Task: estimate the optB88-vdW result for Cd on the Al site (Cd_Al) in AlAgPdPt (space group No. 99) (site fraction 1/8) (remark: doubtful: it includes the strain energy of another functional's geometry).
Answer: substitution energy 2.18 eV

Task: estimate the DFT (PBEsol) result for As on the Se site (As_Se) (site 1 of 4) in Ga₂Zn₃Se₆ (space group No. 146) (site fraction 1/18).
Answer: substitution energy 1.73 eV

Task: estimate the hybrid DFT (HSE06) result for Ba on the La site (Ba_La) (15-fold site) in SnZn₅La₂ (space group No. 11) (site fraction 1/8) (remark: doubtful: it includes the strain energy of another functional's geometry).
Answer: substitution energy 1.49 eV

Q: What does DFT (r2SCAN) give for As on the N site (As_N) in Al₂Ga₄N₃P₃ (space group No. 146) (site fraction 1/6)?
A: The substitution energy is -0.02 eV.

Task: estimate the DFT (LDA) result for Te substituting for I in RbSr2O6I (space group R-3) (1 in 4) (remark: doubtful: it includes the strain energy of another functional's geometry).
Answer: substitution energy -0.50 eV

Task: estimate the r2SCAN+rVV10 result for Bi on the Se site (Bi_Se) (next to 1 Mo and 2 W) in MoTiW₂Se₈ (space group No. 25) (site fraction 1/16).
Answer: substitution energy 2.39 eV

Q: What does MACE-MPA-0 (machine-learned potential) give for As substituting for Ge in BaRh3Ge2 (space group Imma) (1 in 12)?
A: The substitution energy is 0.18 eV.

Task: estimate the BEEF-vdW result for In substituting for Ge (site 2 of 2) in Sn2Ge4Te7 (space group R-3m) (1 in 16) (remark: doubtful: it includes the strain energy of another functional's geometry).
Answer: substitution energy -0.40 eV

Task: estimate the DFT (r2SCAN) result for Hf on the Ti site (Hf_Ti) in C15 Co₂Ti (site fraction 1/8).
Answer: substitution energy -0.15 eV

Q: What does hybrid DFT (HSE06) give for B on the C site (B_C) (next to 3 Hf, 1 Nb and 2 Ta) in NbTa₄Hf₃C₈ (space group No. 10) (site fraction 1/16) (remark: doubtful: it includes the strain energy of another functional's geometry)?
A: The substitution energy is 0.50 eV.

Q: What does DFT (PBEsol) give for Pd on the Ag site (Pd_Ag) (next to 8 Ag and 4 Al) in AlAg₃ (space group No. 15) (site fraction 1/24)?
A: The substitution energy is -0.88 eV.

Task: estimate the DFT (PBEsol) result for Ti on the Sn site (Ti_Sn) (site 1 of 2) in Sn₆AsTe₃S₂ (space group No. 12) (site fraction 1/18).
Answer: substitution energy -1.47 eV

Q: What does MACE-MPA-0+D3(BJ) (machine-learned potential) give for Se on the O site (Se_O) in rhombohedral lithium niobate (space group No. 161) (site fraction 1/24)?
A: The substitution energy is 4.61 eV.

Q: What does DFT (PBEsol) give for vanadium on the Cu site in CuAu I (site fraction 1/16)?
A: The substitution energy is 0.57 eV.

Q: What does r2SCAN+D3(BJ)-ATM give for As on the S site (As_S) in ZnAuRbS₂ (space group No. 12) (site fraction 1/12)?
A: The substitution energy is 2.33 eV.

Q: What does DFT (PBEsol) give for Mg substituting for In in AuAg3In (space group R3m) (1 in 7) (remark: doubtful)?
A: The substitution energy is -0.77 eV.